Calculated properties

DFT-HSE06 predicts that hexagonal InGaO3 [P6_3/mmc, #194] has a theoretical largest Eg near the Fermi energy of 3.243 eV and a theoretical HOMO-LUMO gap of 3.243 eV. Measurements on InGaO3 (β-Ga2O3 type, C2/m) find a band gap of 3.3 eV (approximate). DFT-HSE06 predicts that a (1 0 0)-oriented Y4CSn2 surface [I4/mmm, #139] (4.7-Å-thick slab) has a conduction band minimum below the vacuum level of 2.61 eV. MS-PBEl gives a slab model of the (110) surface of CoPtCuAl5 (with a thickness of about 8 Å) (remark: doubtful) a WF of 4.59 eV. DFT-HSE06 predicts that Zn substituting for Ni in Ti4NiCu [P4/mmm] (1 in 4) has an electronic density of states near the Fermi level (within about 0.4 eV) of 0.479 states/eV per atom. DFT-r2SCAN predicts that the neutral V_Ru defect in K2RuBr6 [Fm-3m, #225] (supercell size: 36 atoms) has a maximum atom-resolved spin moment of 1.796 Bohr magnetons. DD-RSH-CAM gives Ni substituting for Nb in rhombohedral KNbO3 [R3m] (25% Ni) (remark: doubtful) a theoretical largest Eg near the Fermi energy of 1.874 eV, a theoretical HOMO-LUMO gap of 1.184 eV, a cell spin magnetic moment of 1 Bohr magnetons and a maximum atom-resolved spin moment of 1.720 Bohr magnetons. DFT-PBEsol gives a (10-10)-oriented In5Bi surface [R32, #155] (9.9-Å-thick slab) (remark: doubtful: the cells may differ in a second way, such as a distortion that only some of them made, so their differences needn't come from the stated change) a WF of 3.88 eV. r2SCAN+D4 gives a (0 1 0)-oriented In3Al2P5 surface [Cm, #8] (8.1-Å-thick slab) a conduction band minimum below the vacuum level of 3.94 eV. DFT-PBEsol predicts that a neutral Pd vacancy (next to 3 Ca and 6 In) in CaPdIn [P31m] (27-atom cell, from the pure elements) has a formation enthalpy of 1.63 eV. DFT-PBEsol gives Mn substituting for Co (site 1 of 2) in Co2Si [Pnma] (1 in 16) an energy of substitution of 0.15 eV. DFT-r2SCAN predicts that a (1 0 0)-oriented AgCuIn2Te4 surface [I-42m, #121] (9.5-Å-thick slab) has a valence band maximum below the vacuum level of 5.24 eV. BEEF-vdW gives CsCO3 [R-3c, #167] (remark: doubtful: it includes the strain energy of another functional's geometry) an E_form of -1.46 eV atom⁻¹. PBEsol+SOC gives the Y_Pd defect in Pd2In3 [P-3m1, #164] (with 16.7% yttrium) an electronic density of states near the Fermi level (within about 0.4 eV) of 0.415 states/eV per atom. DFT-r2SCAN predicts that a (11-20)-oriented VCo2NiSi5 surface [P3m1, #156] (7.5-Å-thick slab) has a WF of 4.80 eV. optB88-vdW predicts that the Ti_Y defect (next to 3 Ca, 12 Mg and 1 Y) in CaMg8Y3 [P3m1, #156] (substituted fraction x = 1/9) (remark: doubtful: the run may have ended in a false, metastable or unconverged electronic or spin state) has an electronic density of states near the Fermi level (within about 0.4 eV) of 1.078 states/eV per atom, a cell spin magnetic moment of 0.066 Bohr magnetons and a maximum atom-resolved spin moment of 0.211 Bohr magnetons. DFT-r2SCAN predicts that V4AuC2S [P-6m2, #187] has an electronic density of states near the Fermi level (within about 0.2 eV) of 0.670 states/eV per atom. r2SCAN+D3(BJ) gives the neutral V_S defect (site 1 of 4) in TiSnS4 [P-3m1, #164] (pure-element reservoirs, 36-atom supercell) a formation enthalpy of 1.98 eV. DFT-r2SCAN predicts that a neutral Nb vacancy (site 3 of 6) in Nb14PtSn [Cmmm] (32-atom cell) has an electronic density of states near the Fermi level (within about 0.4 eV) of 1.016 states/eV per atom. rVV10 gives the Bi_Te defect in Pt3S4Te2 [C2/m, #12] (substituted fraction x = 1/6) an electronic density of states near the Fermi level (within about 0.4 eV) of 0.288 states/eV per atom. DFT-r2SCAN predicts that Pt3In8Ga [Pm-3m, #221] has an atomic volume of 22.3 A^3/atom. DFT-HSE06 predicts that a (0 1 0)-oriented Pd3CuGa2 surface [Ibam, #72] (6.6-Å-thick slab) has a theoretical Eg of 0.00 eV. DFT-r2SCAN gives BaTiRhP2 [I-4m2, #119] (remark: doubtful: it includes the strain energy of another functional's geometry) an E_form of -1.20 eV atom⁻¹. PET-OMAD-S (machine-learned potential) gives the neutral V_Sr defect in Sr2Au3AgGa4 [P-4m2, #115] (pure-element reservoirs, 30-atom supercell) a formation enthalpy of 3.19 eV. DFT-r2SCAN predicts that the (100) surface of Pt4Pd3Sb [I4/mmm] (6.0 Å film) has a theoretical Eg of 0.00 eV. vdW-DF-cx gives a sheet of NiV2Se6 [C2/m] (1 layer) an electronic density of states near the Fermi level (within about 0.2 eV) of 0.299 states/eV per atom. MACE-MPA-0 (machine-learned potential) gives a (1 1 0)-oriented NiAu4 surface [I4/m, #87] (13.4-Å-thick slab) a specific surface energy of 1.00 J m-2. r2SCAN+rVV10 predicts that a (0 1 0)-oriented Co3PdNi surface [Cmcm, #63] (11.2-Å-thick slab) has a magnetization M of 1.33 μB per atom. DFT-PBEsol gives AgPd4Sn [F-43m, #216] an electronic density of states near the Fermi level (within about 0.4 eV) of 0.617 states/eV per atom. r2SCAN+rVV10 predicts that a (1 0 0)-oriented Cs2SnHg2Te4 surface [C2/m, #12] (8.1-Å-thick slab) has a conduction band minimum below the vacuum level of 3.19 eV. DFT-HSE06 predicts that a (1 0 0)-oriented LaAg2Sn2 surface [I4/mmm, #139] (4.5-Å-thick slab) (remark: doubtful) has an electronic density of states near the Fermi level (within about 0.2 eV) of 0.284 states/eV per atom. DFT-PBEsol gives a (0 0 1)-oriented Fe2Sn13 surface [P-1, #2] (15.7-Å-thick slab) an electronic density of states near the Fermi level (within about 0.2 eV) of 0.564 states/eV per atom. PET-MAD-S 1.6 (machine-learned potential) predicts that BaSbAs [P2_1/m, #11] has a GH of 20.02 GPa, an aggregate Young's modulus Y (VRH) of 50.42 GPa, a Poisson's ratio (Voigt–Reuss–Hill average) of 0.259, a longitudinal sound speed in the polycrystalline material of 3.301 km s⁻¹, a polycrystalline transverse sound velocity of 1.882 km s⁻¹ and a θD^el of 194.7 K.